First-principles data

Compound	Symmetry	System	Theory	Remark	Result
pseudomorphic Si0.5Ge0.5 on Si(001)	-	Ge atom (bonded to 1 Si at 2.43 Å and 2 Ge at 2.46 to 2.61 Å; 2.0 Å from the defect's centre; 4.9 Å into the Si0.5Ge0.5 from the interface) at a Si vacancy (charge -1; spin moment 1 μB; 3.5 Å into the Si0.5Ge0.5 from the interface) in a stack	PBEsol ΔSCF on HSE06 geometries	atoms' shifts narrowly missed their lab check; one small model of the interface; the mean of any spin-split line; includes a move of the unpaired electrons, which photoemission may not show	core-level Ge 2p binding-energy shift (relative to the mean line inside the Si0.5Ge0.5 without the defect) -0.36 eV
beta-Si₃N₄	No. 176	Ge–Ge defect pair (Ge_Si–Ge_Si), charge -2, atom: Ge with 3 N at 1.95 to 2.00 Å, part of the defect	PBEsol ΔSCF on r²SCAN geometries	such values missed their lab check	core-level Ge 2p binding-energy shift (relative to Ge on Si's site at charge 0) -2.68 eV
SiO₂-capped Si₀.₅Ge₀.₅(001) pseudomorphically strained to silicon	-	Ge atom (bonded to 2 Si at 2.36 to 2.38 Å and 2 Ge at 2.42 to 2.43 Å; 3.3 Å from the defect's centre; 7.6 Å into the Si0.5Ge0.5 from the other interface) at interstitial H (charge +1; 8.3 Å into the Si0.5Ge0.5 from the interface) in a stack	HSE06 ΔSCF	atoms' shifts narrowly missed their lab check; one small model of the interface; the alloy is an ordered stand-in	core-level Ge 2p binding-energy shift (relative to the same atom without the defect) 0.40 eV
GeO2 on Ge(001)	-	Ge atom (bonded to 5 O at 1.75 to 2.00 Å; 3.3 Å from the defect's centre; 2.9 Å into the amorphous GeO2 from the interface) at interstitial H (charge -1; 0.1 Å into the amorphous GeO2 from the interface) in a stack	r²SCAN ΔSCF on HSE06 geometries	atoms' shifts narrowly missed their lab check; one small model of the interface; includes a wider rearrangement of the stack; atoms move off their sites	core-level Ge 2p binding-energy shift (relative to the same atom without the defect) -0.50 eV